First-principles data

formula  system  functional  remark  activation energy from the adsorbed state [eV]  transition-state energy relative to the separated reactants [eV]  backward activation energy from the adsorbed product complex [eV]
low-cristobalite SiO2(101) carrying 4.9 single (Q³) SiOH groups per 100 Å²  reaction O-WF5* + glycol → O-WF4(OCH2CH2OH)* + HF (co-reactant's ligand exchange; following O-H* + WF6 → O-WF5* + HF; the grafted W is bonded to one O of the surface), cell area 1.63 nm²  HSE06-D3(BJ)//r2SCAN+rVV10  r2SCAN+rVV10 missed its lab check on barriers  0.99  -0.10  0.95